Computed values

low-density a-InGaZnO4 (ρ = 5.53 g/cm³), O atom (neighbours Zn at 1.91 Å (which has 4 O), In at 2.04 Å (4 O), In at 2.09 Å (4 O); 1.81 Å from the defect) at an O vacancy (charge +1; the missing O was bonded to 3 In and 1 Zn; nearest metals In at 1.9 Å, Zn at 2.2 Å, In at 2.5 Å, In at 2.8 Å and In at 2.9 Å) | HSE06 on r2SCAN geometries (remark: a learned potential made the glass; this form is never the stable one in HSE06) | s contribution to the local spin moment in the PAW sphere: 0.010 electrons | p contribution to the atom's net spin in its projector augmented-wave (PAW) sphere: 0.046 electrons